According to Boltzmann equation in r2SCAN+rVV10, SnIn2CdAs4 (I-42m) (remark: without scattering by electrons) has a ratio of the best direction's lattice thermal conductivity to the worst's at 300 K by the Boltzmann equation in r2SCAN of 1.04, a lattice thermal conductivity in its worst direction at 300 K by the Boltzmann equation in r2SCAN of 12.10 W/(m K) and a mean lattice thermal conductivity in r2SCAN with dispersion forces at 300 K of 12.43 W/(m K).
According to r2SCAN+rVV10, LiK3P2O7 (C2221) has a calculated band gap of 5.81 eV.
According to DFT (r2SCAN), Al2AsP (P-4m2) has a net moment of 0.00 μB/atom.
According to DFT (r2SCAN), SnLiP (P63mc) has an energy of formation of -0.32 eV/atom.
At the DFT (r2SCAN) level, Pt2ThGe2 (P4/nmm) shows a volume of 19.1 Å³/atom.
At the r2SCAN+rVV10 with independent particles and HSE06's gap, at 589 nm level, In3GaO6 (R-3) shows a birefringence at 589 nm, if that lies below the direct gap of 0.020 and a refractive index at 589 nm, if that lies below the direct gap of 2.02.
According to DFT (r2SCAN), the (110) surface of Rh2TaGa (I4/mmm) has a surface energy of 2.47 J/m2.
At the DFT (r2SCAN) level, Cu2SrGeS4 (P3221) shows a lattice thermal conductivity in its best direction at 300 K by the Boltzmann equation in r2SCAN of 1.77 W/(m K).
According to hybrid DFT (HSE06), Nb3N2 (R-3c) (remark: without scattering by electrons; metallic, and in good metals electrons carry most of the heat; the lattice part leaves out scattering by electrons, so may be too high) has an electronic thermal conductivity by Wiedemann Franz at 300 K (r2SCAN) of 16.00 W/(m K), a lattice thermal conductivity along a at 300 K by the Boltzmann equation in HSE06 of 66.86 W/(m K), a lattice thermal conductivity along b at 300 K by the Boltzmann equation in HSE06 of 66.86 W/(m K), a lattice thermal conductivity along c at 300 K by the Boltzmann equation in HSE06 of 65.01 W/(m K), a mean lattice thermal conductivity with one isotope of each element at 300 K by the Boltzmann equation in HSE06 of 66.31 W/(m K) and a lattice thermal conductivity in its best direction at 300 K by the Boltzmann equation in HSE06 of 66.86 W/(m K).
At the DFT (r2SCAN) level, CsNdCdTe3 (Cmcm) (remark: 4f levels left out) shows a calculated least direct gap of 1.91 eV.
According to r2SCANh, Zn2SiS4 (I-4) has a volume of 20.0 Å³/atom.
At the DFT (r2SCAN) level, the (011) surface of Li2LaAu (Pmmn) shows a surface energy of 0.68 J/m2.
According to DFT (r2SCAN), ZrPtSn (F-43m) (gap: own, wavelength: 2000, thickness: 500) has a calculated height of the onset of absorption above the band gap of 0.83 eV, a calculated Kane energy of the transition across the least direct gap of 1.30 eV, a refractive index at 2000 nm of 3.87 and a birefringence at 2000 nm of 0.000.
According to DFT (r2SCAN), BaHfB2O6 (R-3c) has a shear modulus of 38 GPa and a Young's modulus of 101 GPa.
At the Boltzmann equation in r2SCAN+rVV10, with Al's mass set to 107.9 level, AlMg2AgTe4 (I-42m) (temperature: 300, mass of: Al, mass: 107.9) shows a mean lattice thermal conductivity at 300 K by the Boltzmann equation in r2SCAN, with one element's mass changed of 2.66 W/(m K), a lattice thermal conductivity in its best direction at 300 K by the Boltzmann equation in r2SCAN, with one element's mass changed of 2.69 W/(m K), a lattice thermal conductivity in its worst direction at 300 K by the Boltzmann equation in r2SCAN, with one element's mass changed of 2.59 W/(m K), a ratio of the best direction's lattice thermal conductivity to the worst's at 300 K by the Boltzmann equation in r2SCAN, with one element's mass changed of 1.04, a mean lattice thermal conductivity with one isotope of each element at 300 K by the Boltzmann equation in r2SCAN, with one element's mass changed of 2.69 W/(m K) and a mean width of the phonons, as a share of their frequency, at 300 K by the Boltzmann equation in r2SCAN, with one element's mass changed of 1.53 %.
At the DFT (r2SCAN) level, Ga5Co6Cr (Cmmm) shows an energy of formation of -0.14 eV/atom.